With r2SCAN+rVV10, we obtain for ordered Sr0.5Ca0.5PbO3 (Pmc2_1) a theoretical Eg (direct) of 1.112 eV.
With PBEsol+DMFT, we obtain for VNi2AgS4 (P-42m) (-1.2% uniaxial strain parallel to [110]) a theoretical band gap of 0.0 eV.
Calculations on Cu5Ta (P4/mmm) with r2SCAN+SOC yield a density of states N(E) averaged over approximately EF ± 0.2 eV of 0.494 states/eV per atom.
Calculations on ordered Cs2S0.5Se0.5 (R-3m) with r2SCAN meta-GGA yield a formation energy per atom of -1.3 eV atom⁻¹.